Crystal; Space group; Case; Theory; Remark; Smallest-magnitude principal value of the ¹¹B hyperfine tensor [MHz]; Middle ¹¹B hyperfine tensor eigenvalue (ordered by magnitude) [MHz]; Largest-magnitude principal value of the ¹¹B hyperfine tensor [MHz]; Part of the ¹¹B hyperfine constant a_iso due to core-electron spin polarization [MHz]
h-BN; P63/mmc; Be on B's site, at the measured lattice, charge 0, spin 1/2, about C2v symmetry, nucleus: B with 3 N at 1.41 to 1.47 Å, 3.95 Å from the atom with the most spin, mean of 2 alike; HSE06 hybrid DFT; in a test radical the isotropic part was over 25% off the all-electron value; -2.98; -4.01; -5.87; 0.95
4H-SiC; -; C-site B neighboring C-site S, 4H polytype, charge 0, spin 1/2, on the hexagonal site of C and the quasi-cubic site of C, about C1 symmetry, nucleus: B with 4 Si at 1.87 to 1.92 Å, part of the defect, 4.82 Å from the atom with the most spin; HSE06 hybrid DFT; "probably depends on the cell's size; in a test radical the isotropic part was over 25% off the all-electron value"; 0.00; -0.08; 0.23; 0.03
alpha-GaN; -; Ga-site B neighboring Ga-site Mn, charge 0, spin 2, about C1 symmetry, nucleus: B with 4 N at 1.62 to 1.68 Å, part of the defect, 3.14 Å from the atom with the most spin; HSE06 hybrid DFT; in a test radical the isotropic part was over 25% off the all-electron value; 2.48; 2.66; 5.08; -0.21